Simulation summary

compound; space group; case; theory; result
MnAg4; I4/m; transition: Curie; r²SCAN linear response; "mean-field T_C from linear-response exchange parameters 453 K; θ_CW (linear response) 453 K; magnon bandwidth from linear-response theory 74 meV"
Fe2Co3Al; P-3m1, #164; transition: Curie; r²SCAN linear response; "mean-field T_C from linear-response exchange parameters 2539 K; θ_CW (linear response) 2174 K; magnon bandwidth from linear-response theory 1324 meV; linear-response spin-wave stiffness constant 718 meV Å²"